compound  symmetry  system  method  remark  result
attack of OH⁻ on Si(CH$_2$SiH$_3$)$_2$F-CH$_2$SiH$_3$ (a cluster representing SiC or SiCO) with Si–C cleavage in water  -  1 M etchant, 3 more waters treated explicitly, associative channel  PBE0-D3(BJ)/SMD//B3LYP-D4  this method missed its lab check; the change with temperature is unreliable  log10 of the Eyring rate per bond in s⁻¹ (80 °C, 1 mol/L of etchant) -4.8
(Sc, Nb)-codoped t-HfO$_2$ (P42/nmc) with dopants on 3.12% and 3.12% of cation sites, respectively  -  unstressed, disorder represented by a single Hf$_{30}$ScNbO$_{64}$ quasirandom cell  GGA-PBEsol  the same calculation in r2SCAN+rVV10 missed its lab check; functionals disagree widely  mean static permittivity (at fixed strain) 86.4; lowest principal static permittivity (at fixed strain) 18.5; middle principal static permittivity (at fixed strain) 119.1; highest principal static permittivity (at fixed strain) 121.6
Cl-covered Si0.75Ge0.25(001)-2×1, strained to the lattice of Si (−1.0%)  -  reaction SiH4(g) + Cl* → H* + SiH3Cl(g) (exchange with a surface group; the two bonds swap partners) at a surface Si atom, 2.36 nm² cell  rev-vdW-DF2//r²SCAN+rVV10  not checked against measurements; includes a rearrangement after desorption; one random arrangement of the alloy  desorption energy of the gaseous product -0.07 eV
polar orthorhombic ZrO$_2$  -  scandium atom occupying a zirconium lattice site  HSE  -  distance from the Sc atom to its nearest neighbour, O (charge +1) 2.01 Å; displacement of the Sc atom from the lattice site (charge +1) 0.30 Å; distance from the Sc atom to its nearest neighbour, O (charge -1) 2.07 Å; displacement of the Sc atom from the lattice site (charge -1) 0.03 Å
the Σ77 (8-23)[11-2] symmetric tilt grain boundary in CsCl-type RuAl  -  -  RPBE  not checked against measurements  grain boundary energy 1.608 J/m²
nitrogen-on-oxygen substitutional defect in InGaZnO$_4$ (amorphous)  -  oxygen site, original nearest neighbors: Ga 1.92 Å, Zn 1.94 Å, Zn 1.99 Å, Zn 2.06 Å  DD-PBE0  a learned potential made the glass; not checked against measurements, and a related check on crystals missed; a single hole may be bound too weakly; one site in one model  effective correlation energy U -0.41 eV
Rh_3 cluster on the clean TaC(100) surface  -  lowest total energy among the structures sampled, no cluster-surface reaction  GGA-PBEsol  the same calculation in r2SCAN+rVV10 missed its lab check  binding energy per atom against isolated adatoms (positive if bound) 0.44 eV; energy to detach one atom as an isolated adatom 0.68 eV; energy per atom relative to the bulk metal 0.63 eV; binding energy per atom against free atoms (positive if bound) 6.04 eV
gaseous TiMeF⁻  -  doublet, anion of: fluoro(methyl)titanium  ωB97M-V//ωB97X-D3(BJ)  -  electronic energy of the quartet relative to the doublet 0.30 eV
breaking of the In-N bond in a cluster model of InN, In(OH)$_2$(H$_2$O)-NHIn(OH)$_2$(H$_2$O), on reaction with OH⁻ in the aqueous phase  -  hydrolytic pathway, 1 M etchant, 3 added explicit waters  LC-ωPBE-D3(BJ)/SMD//B3LYP-D4  this method missed its lab check; the metal has fewer neighbors than in many solids, so may react far more easily than its film; the metal may hold too few waters; ωB97M-V's barriers on metals are below measured ones; forms with a further bridge, which can be much lower, were left out  Gibbs energy barrier at 25 °C (largest rise from the reactants or any minimum reached first) 56.2 kJ/mol; log10 of the Eyring rate per bond in s⁻¹ (25 °C, 1 mol/L of etchant) 3.0
reaction SiN(CH3)2* + H* → HN(CH3)2* + Si* on Si-terminated C54-TiSi2(111)  -  -  harmonic transition-state theory on rev-vdW-DF2  this method missed its lab check on barriers; the surface itself rearranges; the saddle is only one stage's, and another may be higher; DFT didn't follow the whole path  log10 of the backward rate constant in s⁻¹ (300 °C, per site at unit coverages) 5.7
Cu$_2$O(100) with 5.6 bridging OH/nm² (model of native copper oxide)  -  reaction Hf(NMe2)4 → Hf(NMe2)3* + NMe2* (Hf(NMe2)4 = tetrakis(dimethylamido)hafnium) at a full inhibitor layer of butylphosphonic acid (bound by BuPO3H2 + OH* → PC4H10O3* + H2O; 5.6 per nm²), 1.43 nm² surface unit cell  HSE06-D3(BJ)//r²SCAN+rVV10  not checked against measurements; a surface atom is drawn up, over an unknown barrier; an inhibitor lifts off the surface, over an unknown barrier; from a constrained structure, not a true saddle; includes a rearrangement of the surface; its electronic state is in doubt  transition-state energy (relative to the separated reactants) 6.72 eV; activation barrier (from the adsorbed state) 7.28 eV
monoclinic ZrHfO$_4$  Pc, monoclinic  complex formed by hydrogen at an interstitial site and a silicon atom occupying a hafnium lattice site, polar orthorhombic phase, Hf and Zr in alternate (001) planes, charge -1, C1 symmetry, local vibrational mode: the 3rd highest of 6, a bend or wag of H across its bond to Si  HSE06 at r²SCAN's lattice  -  harmonic wavenumber 946 cm-1
gaseous Mo(C4H6)(CO)⁺  -  doublet, cation of: (butadiene)(carbonyl)molybdenum  PBE0-D3(BJ)//ωB97X-D3(BJ)  a ground state's spin is unsure  electronic energy of the quartet relative to the doublet 0.12 eV
reaction Ru(Me-amd)2(CO)* → Ru(Me-amd)2* + CO* on Ru(0001)  -  Me-amd: N,N'-dimethylacetamidinate  rev-vdW-DF2  this method puts whole depositions too far uphill  reaction energy (each species adsorbed separately) -0.16 eV
amorphous SiO$_2$ with 4.1×10¹⁴ OH/cm²  -  reaction [C2H2N3]* + HfCl4 → Cl* + [C2H2N3]HfCl3 at a full inhibitor layer of 1,2,4-triazole (bound by triazole + OH* → C2H2N3* + H2O; 3.4 per nm²), 1.45 nm² surface unit cell  rev-vdW-DF2//r²SCAN+rVV10  not checked against measurements; one patch of a glass that a learned potential made; the slab has a lower form  reaction energy (from the separated reactants to the adsorbed products) -0.56 eV; reaction energy (from the separated reactants to the separated products) 0.23 eV
reaction SeO$_2$F(g) + e⁻ → SeO$_2$⁺(g) + F⁻(g) + e⁻  -  -  B2GP-PLYP-D3(BJ)//ωB97X-D3(BJ)  not checked against measurements  thermochemical threshold energy at 0 K 10.07 eV
tetragonal (P42/nmc) ZrO2 with Sc on 6.25% of the cation sites and compensating vacancies on 1.56% of the O sites  -  clamped to the polar phase's (001) plane at -2% biaxial strain, in its own lowest orientation, one quasi-random Zr30Sc2O63 cell  GGA-PBEsol  not checked against measurements  shortest edge of the pseudocubic cell 4.949 Å; middle edge of the pseudocubic cell 5.100 Å; longest edge of the pseudocubic cell 5.141 Å
two-dimensional NbOCl$_2$ monolayer with the NbOI$_2$-type lattice  -  at -2% strain along the halogen-bridged axis with the other axis held, in a form with no polar shift, on the polar form's lattice  r²SCAN  not checked against measurements  energy relative to the polar form 59.16 meV per 8-atom cell
Si2N2O  -  recoiling O atom, sinoite structure, axes c < b < a, bonded to 2 Si, 200-atom cell at 0 K, kicked along [-0.25 0.08 -1], 75° from pointing at a bonded neighbour, on a line that passes 0.5 Å from the Si atom 4.8 Å ahead, one trajectory after a recoil of 10.9 eV  r²SCAN  not checked against measurements  potential energy over the perfect crystal's (at the trajectory's highest frame) 9.38 eV
CH$_3$CHCH* → CH$_3$CCH* + H* on the Si-terminated CoSi$_2$(111) surface  -  -  optB88-vdW//rev-vdW-DF2  the same calculation in rev-vdW-DF2 missed its lab check  activation barrier from the adsorbed reactant 1.06 eV
wurtzite AlN alloyed with Lu at 16.7% of the cation sites  -  (0001) layer biaxially strained by -3%, one Al$_{40}$Lu$_8$N$_{48}$ quasirandom cell, no configurational averaging  GGA-PBEsol  not checked against measurements  static permittivity perpendicular to c (at fixed strain) 8.86; static permittivity along c (at fixed strain) 10.42
(111) surface of silicon with every outermost atom terminated by a single hydrogen atom  -  etch step (*Si)3SiCl + H2O(g) → (*Si)2SiCl(OH) + *SiH (H2O breaking the Si-Si back bond), 1.15 nm² supercell  rev-vdW-DF2//r²SCAN+rVV10  r2SCAN+rVV10 missed its lab check on barriers  activation barrier (from the adsorbed state) 1.93 eV; transition-state energy (relative to the separated reactants) 1.78 eV; reverse barrier 1.66 eV
InP  -  vacancy-assisted diffusion of substitutional titanium on indium sites, path: the lowest for long-range travel, charge -2  r²SCAN  this method missed its lab check  lowest principal value of the saddle's elastic dipole less the ground state's orientation average (positive if it expands the crystal) -2.3 eV; middle principal value of the saddle's elastic dipole less the ground state's orientation average (positive if it expands the crystal) -0.1 eV; highest principal value of the saddle's elastic dipole less the ground state's orientation average (positive if it expands the crystal) 4.2 eV
wurtzite AlN alloyed with Sc at 37.5% of the cation sites  -  unstressed, disorder represented by a single Al$_{30}$Sc$_{18}$N$_{48}$ quasirandom cell  LDA  -  static permittivity perpendicular to c (at fixed strain) 9.95; static permittivity along c (at fixed strain) 14.28